At the DFT (r2SCAN) level, a sheet of MoReSe4 (+1% uniaxial strain along a shortest lattice vector) shows a work function φ of 4.37 eV. According to optB88-vdW, a free-standing 2D crystal of FeCoPI (+3% in-plane biaxial strain) (remark: doubtful) has a work function φ of 3.28 eV. According to DFT (PBEsol), a sheet of ZrSnSe4 has a work function φ of 5.88 eV. According to DFT (r2SCAN), a free-standing 2D crystal of CrTe₂ (chromium ditelluride) has a work function φ of 5.56 eV. At the DFT (LDA) level, a free-standing 2D crystal of ordered MoSe₀.₇₅Te₁.₂₅ (remark: doubtful) shows a work function φ of 5.24 eV. According to DFT (PBEsol), a free-standing 2D crystal of LiC₁₂ has a work function φ of 3.38 eV. According to DFT (PBEsol), a sheet of TiS2 has a work function φ of 5.74 eV. At the DFT (PBEsol) level, a free-standing 2D crystal of NpSO₅ (+2.4% in-plane biaxial strain) (remark: doubtful) shows a work function φ of 6.43 eV. According to WC, a sheet of W3NbS7Se (remark: doubtful) has a work function φ of 5.65 eV. According to DFT (LDA), a free-standing 2D crystal of TaMoS₂Se₂ (+1% uniaxial strain along the shortest lattice vector) (remark: doubtful) has a work function φ of 6.08 eV. According to DFT (PBEsol), a free-standing 2D crystal of NbSeTe (lattice fixed to that of MoSeTe) (remark: doubtful) has a work function φ of 4.80 eV. According to DFT (PBEsol), a sheet of TiSSe (+1% uniaxial strain in its plane, at right angles to a shortest lattice vector) (remark: doubtful) has a work function φ of 5.45 eV.